Compound	Case	Theory	Remark	Intrinsic-atomic-orbital (IAO) charge of Zn (ground state) [e]
amorphous Al2O3 film on amorphous InGaZn4O7	added Zn atom (bonded to 4 O at 1.92 to 2.00 Å; 5.2 Å into the amorphous Al2O3 from the interface) at Zn on Al's site (charge -1; 5.2 Å into the amorphous Al2O3 from the interface) in a stack	HSE06 hybrid DFT	one small model of the interface	1.56